Computed values

1. C14H12N2Se4 (P-1, No. 2): HSE06+D3(BJ) electronic density of states near the Fermi level (within about 0.4 eV) 0.064 states/eV per atom
2. Zr4HfAlN6 (C2/m, No. 12), (001) biaxial strain, ε = -0.5%: GGA-PBEsol electronic density of states near the Fermi level (within about 0.4 eV) 0.279 states/eV per atom, strain energy Es 0.795 meV atom⁻¹, mean in-plane stress (negative in compression) -1.936 GPa
3. FePtCuNi2 (Pm, No. 6), ordered Pm structure with 47% unlike-atom pairs: GGA-PBEsol electronic density of states near the Fermi level (within about 0.4 eV) 1.165 states/eV per atom, electron spin polarization in an energy window around EF -42.95 %, maximum spin magnetic moment on a single atom 2.706 μB
4. Hf2NbSnS8 (P2/m, No. 10), uniaxial [001] strain of +2%, laterally clamped: r²SCAN+D3(BJ) electronic density of states near the Fermi level (within about 0.4 eV) 0.267 states/eV per atom, strain energy Es 3.600 meV atom⁻¹, tension-positive uniaxial stress 2.604 GPa
5. ScCo2C (P6_222, No. 180), external pressure of 2.5 GPa: r²SCAN electronic density of states near the Fermi level (within about 0.4 eV) 0.809 states/eV per atom
6. FeCo6Ga3 (P2_1/m, No. 11), +3% uniaxial strain parallel to [100]: r²SCAN electronic density of states near the Fermi level (within about 0.4 eV) 0.492 states/eV per atom, electron spin polarization in an energy window around EF -30.84 %, maximum spin magnetic moment on a single atom 3.065 μB, strain energy Es 7.168 meV atom⁻¹, tension-positive uniaxial stress 6.310 GPa
7. Ga5B3N7As (P3m1, No. 156): HISS electronic density of states near the Fermi level (within about 0.4 eV) 0.049 states/eV per atom
8. RhIn3 (P4_2/mnm, No. 136), external pressure of 8 GPa: LDA electronic density of states near the Fermi level (within about 0.4 eV) 0.275 states/eV per atom